* PrNi2Pt3 [P6/mmm]: r2SCAN (remark: 4f moments left out; the magnetic order is undecided) magnetic moment 0.00 Bohr magnetons per atom
* Nb3C [Pmmn], (031) surface plane: r2SCAN work function 3.82 eV
* B-type Sc2O3 [C2/m], copper on the scandium site (Cu(Sc)): the study of a defect (r2SCAN, against HSE06's band edges) defect formation enthalpy at mid-gap EF under the growth conditions most favourable to the defect 0.34 eV
* Pd13B2 [P-1]: r2SCAN density 11.06 g cm⁻³, E_hull (compound itself excluded from the hull) 1 meV per atom, E_coh 4.56 eV/atom, electronic DOS g(EF) 0.73 per eV per atom
* ZrNF [R-3m]: HSE06 computed VBM–CBM gap 3.19 eV
* ScBO3 [C2/c]: r2SCAN electronic part of the relative permittivity at the r²SCAN level 3.83
* ordered Hf0.5Ti1.5N [Amm2]: r2SCAN+rVV10 bulk modulus 213 GPa
* Hf11N12 [P-1], oxygen interstitial (O(i)): r2SCAN binding energy (BE) of one additional O atom 0.98 eV, V(host + one O atom) − V(host) 9.1 Å³, total magnetic moment of the cell with one extra O atom relative to the pristine cell 0.00 Bohr magnetons
* AgCrHfS4 [Imma]: r2SCAN heat of formation -1.20 eV/atom
* scheelite-type NaDyW2O8 [I-4]: r2SCAN (remark: 4f levels left out) computed VBM–CBM gap 4.32 eV
* InHf3N2 [P63/mmc]: r2SCAN surface formation energy of the most favourable termination of the easiest face at the N-rich extreme 1.51 J m-2, work function Φ for the most stable facet and termination at the N-rich limit 4.23 eV
* La4Ni2Ru [I-42d]: r2SCAN+rVV10 density 7.45 g cm⁻³, E_hull (compound itself excluded from the hull) 45 meV per atom, E_coh 5.00 eV/atom, electronic DOS g(EF) 0.29 per eV per atom
* MgAg2Zn [Fm-3m]: r2SCAN+rVV10 density 7.78 g cm⁻³, E_hull (compound itself excluded from the hull) 3 meV per atom, E_coh 2.59 eV/atom, electronic DOS g(EF) 0.25 per eV per atom
* ScMgNi [Cmcm]: r2SCAN shear modulus G 29 GPa, modulus of elasticity 76 GPa
* Mg2Cd2Te3Se [P-4m2], (001) surface plane: r2SCAN+rVV10 E_surf 0.47 J m-2
* ZrSn15O32 [Fmmm]: B3LYP computed VBM–CBM gap 3.07 eV
* Rb2HgSe2 [Pbam]: r2SCAN+rVV10 bulk modulus 17 GPa
* Mo2SeS3 [P21/m], (001) surface, slab: large: the study of adsorption in HSE06 (starting from r2SCAN+rVV10's structures) DFT-HSE06 adsorption energy of atomic hydrogen 1.66 eV
* NaSrTa2O6 [Cmmm]: a learned potential, on slabs that it relaxed and DFT didn't weighted surface energy ⟨γ⟩ from the Wulff construction (slabs optimised with an ML potential, not with DFT) 1.439 J m-2, surface area share of the dominant form in the equilibrium morphology (slabs relaxed by ML potential, not DFT) 22 %, flatness of the equilibrium crystal shape from slabs relaxed with a machine-learning potential rather than DFT 1.08, Wulff shape elongation (MLIP-relaxed slabs, no DFT relaxation) 1.06, sphericity Ψ of the Wulff construction from slabs optimized with a machine-learned interatomic potential and not with DFT 0.96
* LiGa [Fd-3m], (110) surface: r2SCAN (remark: on (110), N next to Li, H to Ga and Li) energy barrier for dissociating gaseous NH3 on the surface (r²SCAN) 0.19 eV, r2SCAN activation energy for dissociation of adsorbed NH3 0.91 eV, energy of the NH3 dissociation transition state with the r2SCAN functional 0.189 eV
* MnNi5 [Cmmm], interstitial F: r2SCAN binding energy (BE) of one additional F atom -0.65 eV, V(host + one F atom) − V(host) 15.8 Å³, total magnetic moment of the cell with one extra F atom relative to the pristine cell 1.3 Bohr magnetons
* triclinic BiTaO4, (001) surface plane: band alignment in G0W0 (on r2SCAN's bands) (remark: about 0.5 eV more on a face of like energy) G₀W₀ ionisation potential (IP) 7.13 eV, G0W0 electron affinity 2.73 eV, one-shot GW hole barrier ΔEv from CdTe for the most stable surface 0.83 eV
* CaNi4Sn2 [I4/mcm]: r2SCAN+rVV10 bulk modulus 125 GPa
* MnCo6Al5 [Cmmm], (010) surface plane: r2SCAN work function 4.88 eV
* Ti3MoRe2 [Cmmm], (150) surface: r2SCAN E_surf 2.69 J m-2
* CuIn3Sb2Te2 [Cmm2]: r2SCAN+rVV10 density 5.82 g cm⁻³, E_hull (compound itself excluded from the hull) 26 meV per atom, E_coh 3.06 eV/atom
* Co24Pt5 [I-43m]: r2SCAN shear modulus G 68 GPa, modulus of elasticity 185 GPa
* Pd5AlP [P4/mmm], (113) surface: r2SCAN E_surf 1.61 J m-2
* SrMg4Fe3P16O48 [P-1]: r2SCAN+U V/N 12.5 Å³ per atom
* ordered GeSe0.75S0.25 [Pmn2_1], gallium on the germanium site (Ga(Ge)): r2SCAN, against HSE06's band edges depth of the donor charge transition level from the CBM 1.04 eV, deepest defect transition level, from the nearer of the VBM and CBM 0.27 eV, acceptor level position above Ev 0.27 eV, classical energy barrier to non-radiative capture at the defect 2.15 eV, acceptor-related emission peak energy 0.82 eV
* ScAsO3 [R3m], neutral O vacancy: r2SCAN vacancy-induced change in total magnetic moment 0.00 Bohr magnetons
* Zr2RhCu [Fm-3m]: r2SCAN V/N 17.5 Å³ per atom